DFT results

Compound & Symmetry & Case & Method & Result \\
\hline
Zr$_{2}$TaGa & Fm$\bar{3}$m & (111)-oriented surface & r²SCAN & surface energy σ 1.8 J m⁻² \\
Y6Ge4SiTe & P21/m & - & r²SCAN & equilibrium crystal shape (ECS) elongation 1.08; Wulff shape flatness 1.32; surface area fraction of the dominant form on the equilibrium crystal shape 37 %; weighted surface energy of the Wulff shape 0.79 J m⁻²; formation energy of a 5 nm nanoparticle -0.910 eV atom⁻¹; Wadell sphericity of the Wulff polyhedron 0.84 \\